[HISS] V6WO12 (R-3), neutral W-on-V antisite, 38-atom cell: net spin moment of the cell = 23 μB, largest spin moment on one atom = 1.683 μB
[WC] Al7GaP8 (#156), neutral P-site vacancy (site 2 of 8), 48-atom cell (remark: doubtful: the moment doesn't fit the electron count, so bands are partly filled on this k-mesh): net spin moment of the cell = 0.875 μB, largest spin moment on one atom = 0.069 μB
[r²SCAN] Cs2UO2Cl4 (C2/m), neutral Cs vacancy, 36-atom cell: net spin moment of the cell = 1 μB, largest spin moment on one atom = 0.066 μB
[WC+U] Mn2O3 (Ia-3), neutral H interstitial, 40-atom cell: net spin moment of the cell = 63 μB, largest spin moment on one atom = 3.662 μB
[PBEsol] Sr2AlNbO6 (I4/m), As substituting for O (site 1 of 2), 1 in 24: net spin moment of the cell = 1 μB, largest spin moment on one atom = 0.319 μB
[r²SCAN] ZnCdSc4O8 (#216), neutral Cd antisite on the Sc site, 28-atom cell: net spin moment of the cell = 1 μB, largest spin moment on one atom = 0.176 μB
[WC] Ge4Si (#141), neutral Si-site vacancy, 50-atom cell (remark: doubtful): net spin moment of the cell = 0.000 μB
[optPBE-vdW] CdI2-type silicon disulfide (#164), Fe substitutional on Si, 1 in 9: net spin moment of the cell = 1.997 μB, largest spin moment on one atom = 1.766 μB